Calculated properties

## Mo$_2$TiSb in #40
PET-OMat-S (machine-learned potential) results
remark: without LO-TO splitting
highest-frequency Γ mode without LO–TO splitting: 276 cm^-1

## CsMg4SbBi2 in P4/mmm
GGA-PBEsol results
remark: doubtful
m$_e$*: 0.23 m₀

## W$_2$NbC$_2$N in #38
r2SCAN meta-GGA results
remark: without LO-TO splitting
highest-frequency Γ mode without LO–TO splitting: 656 cm^-1

## Hf$_3$SSe$_5$ in #146
r2SCAN+D3(BJ)+SOC results
remark: doubtful: it includes the strain energy of another functional's geometry
heat of formation: -1.6 eV per atom

## YInNa$_2$IBr$_5$ in #1
r2SCAN meta-GGA results
remark: without LO-TO splitting
highest-frequency Γ mode without LO–TO splitting: 185 cm^-1

## PtMo$_2$S$_6$ in #12, on the lattice of Sn2PtS6
OFR2 results
density of states N(E) averaged over approximately E$_F$ ± 0.2 eV: 0.456 states/eV per atom

## Mn$_2$SrBa$_2$O$_8$ in #166, -1.5% biaxial strain in the (0001) plane
GGA-PBEsol results
remark: without LO-TO splitting
highest-frequency Γ mode without LO–TO splitting: 859 cm^-1

## Al$_2$BNP$_2$ in #8
r2SCAN meta-GGA results
heat of formation: -0.7 eV per atom